Computed values

Q: What does HSE06 give for vanadium replacing Ag in Ag₂CdSiS₄ in Pmn2₁ (1 in 8)?
A: The computed gap between the highest occupied and lowest unoccupied levels is 0.236 eV, the total magnetic moment per cell is 3.999 μB and the maximum atom-resolved spin moment is 2.901 μB.

Task: estimate the MS-B86bl result for the point defect Mn_Mo in MoAl₅ in P6₃22 (1 in 6).
Answer: electronic density of states near the Fermi level (within about 0.4 eV) 0.217 states/eV per atom

Task: estimate the PBEsol result for the (100) surface of Ag2CuIn4 in C2/m (11.9 Å film).
Answer: computed E_gap 0.00 eV

Task: estimate the HSE06 result for the (0 1 0) facet of Al₃BP₃As in Pmm2 (9.3 Å film).
Answer: surface energy per unit area 0.89 J/m²

Q: What does SevenNet-0+D3(BJ) (machine-learned potential) give for YBi₂Cu₃O₆ in C2/m?
A: The volume per atom is 16.6 A^3/atom.

Task: estimate the r²SCAN+rVV10 result for the point defect Al_B (q = 0) (site 2 of 2) in AlB₄N₅ in Imm2 (50-atom cell, from the pure elements) (remark: doubtful: the cell isn't fully relaxed).
Answer: defect formation energy 1.07 eV

Task: estimate the HSE06 result for the point defect Sn_Ge (q = 0) (site 3 of 3) in SnGe₃Si₁₂ in Cm (48-atom cell).
Answer: computed largest gap near EF 0.427 eV and computed gap between the highest occupied and lowest unoccupied levels 0.427 eV

Task: estimate the HSE06 result for the (010) surface of In4AlP2As3 in Cm (4.2 Å film).
Answer: CBM depth below vacuum 3.38 eV

Q: What does AM05 give for the (1 0 0) facet of Ga₄NPAs₂ in I4̄2m (10.6 Å film) (remark: doubtful: it includes the strain energy of another functional's geometry)?
A: The surface energy per unit area is 1.14 J/m².

Q: What does HSE06 give for ScAgTe₂ in P4̄2₁m?
A: The computed E_gap is 1.02 eV.

Task: estimate the PET-OMat-S (machine-learned potential) result for the point defect Co_Au in L10 AuCu in P4/mmm (1 in 16).
Answer: ΔE_sub 1.00 eV

Task: estimate the PET-MAD-S 1.6 (machine-learned potential) result for the (010) surface of Ag2Al in Cm (7.3 Å film).
Answer: surface energy per unit area 1.10 J/m²

Q: What does r2SCAN give for TaCo₈ in I4/mmm?
A: The electronic density of states near the Fermi level (within about 0.2 eV) is 0.947 states/eV per atom, the degree of spin polarisation around EF is -67.17 % and the maximum atom-resolved spin moment is 1.690 μB.

Task: estimate the r2SCAN result for TiWCo₃Al₃ in P4̄m2.
Answer: electronic density of states near the Fermi level (within about 0.4 eV) 0.564 states/eV per atom, degree of spin polarisation around EF -26.81 % and maximum atom-resolved spin moment 1.826 μB

Q: What does mBEEF give for the (101̄0) facet of PtAgBi₂ in P3̄m1 (11.5 Å film) (remark: doubtful: it includes the strain energy of another functional's geometry)?
A: The surface energy per unit area is 0.58 J/m².

Task: estimate the PBEsol result for Mn2Fe3Ge3 in R-3m (remark: doubtful).
Answer: ρ_calc 9.074 g/cm^3, mean nearest-neighbour distance 2.450 angstrom, a-axis length 8.002 angstrom, unit-cell parameter c 4.904 angstrom, average distance between Mn and its 8 nearest neighbours 2.451 angstrom and average distance between Fe and its 8 nearest neighbours 2.451 angstrom